Calculations on a (101̄4)-oriented LuScAs₂ surface [R3̄m, #166] (slab: large) with the study of adsorption in BEEF-vdW (on RPBE's structures) yield a standard deviation of the oxygen adsorption energy over the BEEF-vdW ensemble of 0.30 eV.
Calculations on a (2̄12)-oriented surface of In₈Ge₆O₂₁(BO₃)(PO₄) [P1, #1] with r2SCAN (remark: may be polar) yield a surface energy of 1.00 J/m².
With r²SCAN+rVV10, we obtain for Nb₄InBi [P4mm, #99] a net magnetization of 0.00 μB per atom.
Calculations on HfTe4 [P4/nbm] with r²SCAN+rVV10 yield a net magnetization of 0.00 μB per atom.
With the filling of voids (a learned potential's choice of filling), we obtain for Pt₈PTe₇ [R3m, #160] (element: H) an incorporated H content x (atoms/f.u.) of 1.
Calculations on Sc2Zr3N5 [I4/mmm] with r2SCAN yield an E_form of -2.06 eV atom⁻¹.
With HSE06, we obtain for ordered Hf₀.₅Zr₀.₅O₂ [Pban, #50] a calculated lowest direct bandgap of 6.07 eV, a density ρ of 8.31 g/cc and a signed distance to the hull of all other phases (positive above) of 42 meV/atom.
With HSE06, we obtain for Pb₇Hf₃O₂₀ [P2/c, #13] a calculated lowest direct bandgap of 1.71 eV and a calculated band gap with SOC of 1.72 eV.
With r²SCAN+U, we obtain for NbCu₃Bi₁₀ [I4/m, #87] a net magnetization of 0.00 μB per atom.
Calculations on NaMo2(PO4)3 [C2] with r²SCAN+U yield an E_form of -2.38 eV atom⁻¹.
Calculations on a (112)-oriented Y₃Ge₈ surface [Immm, #71] with r2SCAN yield a surface energy of 0.83 J/m².
With r2SCAN, we obtain for Ag₃BeGaSnO₆ [P6̄c2, #188] (spin-unpolarized) a calculated bandgap energy of 1.21 eV.
With r²SCAN+rVV10, we obtain for a (0001)-oriented Ge₆SiTe₇ surface [R3̄, #148] an ionisation energy of 4.10 eV.
Calculations on Ta₃SiB₄ [P6̄m2, #187] with r2SCAN yield a bulk modulus B of 275 GPa.
In the lab, Li5AlO4 (phase not stated) shows a density of 2.22 g/cm³. With r2SCAN, we obtain for α-Li₅AlO₄ a density ρ of 2.29 g/cc, a signed distance to the hull of all other phases (positive above) of -20 meV/atom and an energy of cohesion of 4.68 eV atom⁻¹.
Calculations on MgRh₂Sn₂ [P3̄m1, #164] with HSE06 yield a density ρ of 8.44 g/cc and a signed distance to the hull of all other phases (positive above) of 22 meV/atom.
With r2SCAN, we obtain for YCuMg₃S₅ [Cmcm, #63] a mean atomic volume of 18.2 Å³/atom.
Calculations on PbZr₂₃Sn₈O₆₄ [P4̄2m, #111] with r2SCAN yield a mean atomic volume of 11.3 Å³/atom.
With HSEsol, we obtain for Ca₂BiVO₆ [Cmc2₁, #36] a calculated bandgap energy of 4.24 eV.
With r2SCAN, we obtain for interstitial H in Li11Ti24N36 [Pmmm] a binding energy of a single interstitial H atom of 1.68 eV, a volume change on inserting one H atom of 1.7 Å3 and a H-induced change in net cell magnetic moment (one atom added) of 0.00 μB.
Calculations on Fe₅Ni₇ [C2/m, #12] with r2SCAN yield an E_form of -0.08 eV atom⁻¹.
Calculations on a (101)-oriented Hg₂ZnSe₃ surface [Cc, #9] with r²SCAN+rVV10 yield a surface energy of 0.38 J/m².
With r2SCAN, we obtain for Ru₄GaAl₄Ge [P4mm, #99] a net magnetization of 0.00 μB per atom.
Calculations on Pt₂Sb₃ [R3̄, #148] with r2SCAN yield a density ρ of 10.95 g/cc, a signed distance to the hull of all other phases (positive above) of 95 meV/atom, an energy of cohesion of 4.20 eV atom⁻¹ and a N(EF) of 0.41 per eV per atom.